Computed values

gaseous RuBr2(CO)4 (name: dibromotetracarbonylruthenium) was studied in ωB97M-V//ωB97X-D3(BJ), where its proportion of Br 4p character in the vertically ionised molecular orbital equals 89 %, its proportion of Ru 4d character in the vertically ionised molecular orbital equals 8 % and its root-mean-square (RMS) radius of the orbital from which the electron is removed in vertical ionization equals 1.7 Å.